BaSrO4 [C2], with the lattice vectors of SrCaO4
functional: HLE17
computed band gap: 3.94 eV

Mg4HgS5 [I-4], uniaxially strained by +4.5% along [110], zero transverse strain
functional: HSE
computed band gap: 3.18 eV